Simulation summary

Formula  Space group  System  Method  Remark  r2SCAN final-state (FS) energy of H₂ split into neighbouring adsorbates [eV]
Ti₂Nb₄Cd₄Al₂C₃  R-3m, No. 166  (0001) face  r2SCAN  on (0001), next to Cd  0.95
Y2IrGe6  Cmce  (001) surface  r2SCAN  on (001), next to Ge  -0.68
TiPt₂Cd  Pmmn, No. 59  (001) face  r2SCAN  on (001), next to Pt and Ti  -0.32
Ba9W7O27  R-3m  (0001) surface  r2SCAN  on the first side of (0001), next to O  1.33
Ba5W4O15  P-3m1  (0001) surface  r2SCAN  on (0001), next to O  1.95
Rh₃PdIn₄  I4/mmm, No. 139  (101) face  r2SCAN  on the RhPdIn2 side of (101), next to Pd and Rh  -0.37
PdPtSi2  P21/m  (011) surface  r2SCAN  on (011), next to Si  -1.53
Ni7CuGe2Si2  Pm  (100) surface  r2SCAN  on the Cu side of (100), next to Cu, Ni and Si  -0.58
Rb3Cr7O12  C2/m  (101) surface  r2SCAN  on (101), next to Cr  -0.77
SrTh3CN3  Pm-3m  (100) surface  r2SCAN  on the SrThN2 side of (100), next to N and Th  -0.43
La₆SnTe₇  P-1, No. 2  (-212) face  r2SCAN  on (−212), next to La and Sn  0.37
NbCu2Au15In2  C2/m  (32-1) surface  r2SCAN  on (32−1), next to Au and Nb  -0.50